Simulation summary

## Ta<sub>2</sub>NiS<sub>6</sub> (C2/m)
r²SCAN+D3(BJ) results
average interlayer distance d: 5.861 Å

## Ta8Sn (I4/mmm), (110) surface, 20.8 Å film
r2SCAN results
average nearest-neighbour interatomic distance: 2.825 Å
geometric slab thickness excluding atomic radii: 18.49 Å
shortest nearest-neighbor distance: 2.768 Å

## Ni<sub>2</sub>FeO<sub>4</sub> (Fd-3m)
LDA results
remark: doubtful
net magnetic moment μ: 0.19 μ_B/atom

## Al<sub>7</sub>P<sub>3</sub>As<sub>4</sub> (R3m), neutral Al-on-As antisite (site 2 of 4), calculated in a cell of 56 atoms
AM05 results
remark: doubtful
net magnetic moment of the simulation cell (spin only): 0.222 μB
maximum spin magnetic moment on a single atom: 0.019 μB

## ZrCuNaTe<sub>3</sub>(001) surface (Pnma), slab thickness = 16.3 Å
HSE06 results
calculated band-gap energy: 0.82 eV

## Hg5Zn2Te7 (F222), In substituting for Hg (site 1 of 3), 1 in 10
WC results
remark: doubtful
ΔE<sub>sub</sub>: 0.14 eV

## Mo<sub>6</sub>NbTa<sub>5</sub> (Immm), neutral interstitial B atom, calculated in a cell of 24 atoms
SG4 results
density of states within about 0.4 eV of the Fermi energy: 0.653 states/eV per atom

## Pt<sub>3</sub>Mg<sub>5</sub>(100) surface (I4/mcm), slab thickness = 10.2 Å
PBEsol results
surface energy: 1.39 J/m2

## Ni<sub>3</sub>CoFe<sub>2</sub>(10-10) surface (P-3m1), slab thickness = 6.4 Å
r2SCAN results
calculated band-gap energy: 0.00 eV

## SnZnO2 (P-1), (001) surface, 22.2 Å film
HISS results
E<sub>vac</sub> − E<sub>CBM</sub>: 3.25 eV

## Mo<sub>3</sub>W<sub>2</sub>S<sub>5</sub>Se<sub>5</sub> (Cm), sheet, layer count 1
optB88-vdW results
remark: doubtful: it includes the strain energy of another functional's geometry
enthalpy of formation: -0.75 eV per atom

## Al<sub>8</sub>Ru<sub>5</sub>CoPt<sub>2</sub> (I4/mmm)
r2SCAN results
enthalpy of formation: -0.84 eV per atom

## MgCa<sub>2</sub>Se<sub>3</sub>(100) surface (Immm), slab thickness = 8.1 Å
HISS results
calculated band-gap energy: 2.65 eV

## AlIn<sub>3</sub>N<sub>2</sub>As<sub>2</sub> (Pm), neutral As-on-Al antisite (4-fold site), calculated in a cell of 32 atoms
HSE06 results
density of states within about 0.4 eV of the Fermi energy: 0.046 states/eV per atom

## CaTlI3, Cd substituting for Tl in a sheet, 1 in 6
HSE12 results
remark: doubtful
E<sub>vac</sub> − E<sub>CBM</sub>: 3.56 eV

## HgAg<sub>2</sub>GeSSe<sub>3</sub> (Cm)
WC results
calculated band-gap energy: 0.00 eV

## diindium pentatelluride (C2/m), sheet, layer count 1
r²SCAN+D3(BJ) results
calculated band-gap energy: 1.36 eV

## Al<sub>5</sub>Ru<sub>6</sub>Mo(001) surface (Immm), slab thickness = 12.7 Å
r2SCAN results
surface energy: 2.42 J/m2

## Pt<sub>4</sub>Fe(100) surface (I4/m), slab thickness = 12.2 Å
HSE06 results
calculated band-gap energy: 0.00 eV

## In<sub>2</sub>GeSTe<sub>2</sub>(110) surface (I4mm), slab thickness = 11.8 Å
LDA results
remark: doubtful
density of states within about 0.2 eV of the Fermi energy: 0.312 states/eV per atom

## GaInMg<sub>5</sub>Ca (C2/c)
HISS results
volume per atom: 23.9 Å³/atom

## RuTi<sub>3</sub>(010) surface (Immm), slab thickness = 6.7 Å
r2SCAN results
calculated band-gap energy: 0.00 eV

## BaPbTa2O6 (Cmmm), S substituting for O (6-fold site), 1 in 18
vdW-DF-C09 results
density of states within about 0.4 eV of the Fermi energy: 0.311 states/eV per atom

## Al<sub>2</sub>Au<sub>3</sub>NiZr<sub>2</sub> (P3m1)
LDA results
density of states within about 0.4 eV of the Fermi energy: 0.497 states/eV per atom

## Co<sub>4</sub>Sb<sub>4</sub>TeS<sub>3</sub> (P1)
OFR2 results
remark: doubtful: it includes the strain energy of another functional's geometry
enthalpy of formation: -0.37 eV per atom

## InGeTe<sub>3</sub>(010) surface (P2<sub>1</sub>/m), slab thickness = 10.6 Å
PBEsol results
surface energy: 0.34 J/m2

## Ir<sub>5</sub>VSc<sub>2</sub>B<sub>2</sub> (P4/mbm)
PBEsol results
density of states within about 0.4 eV of the Fermi energy: 0.546 states/eV per atom
spin polarization ratio near the Fermi energy: 21.16 %
maximum spin magnetic moment on a single atom: 0.551 μB

## ScRhAu2 (P4/mmm), W substituting for Sc, 1 in 8
PBEsol results
density of states within about 0.4 eV of the Fermi energy: 0.453 states/eV per atom

## Mo<sub>6</sub>Ta<sub>5</sub>Zr (C2/m)
r2SCAN results
a: 7.925 Å
b lattice parameter: 13.71 Å
length of lattice vector c: 4.570 Å

## Al4MnPt3Y2 (C222), substitutional Tl impurity at the Al site (site 2 of 3), 1 of 12 replaced
MACE-MPA-0 (machine-learned potential) results
ΔE<sub>sub</sub>: 2.00 eV

## Mg6Ir2Ag (P-3m1), (11-20) surface, 6.8 Å film
PBEsol results
surface energy: 1.17 J/m2

## TaSn<sub>2</sub>TiS<sub>8</sub>, neutral vacancy on the S sublattice (next to 2 Sn and 1 Ti) in a sheet, calculated in a cell of 36 atoms
PBEsol results
electron work function: 5.70 eV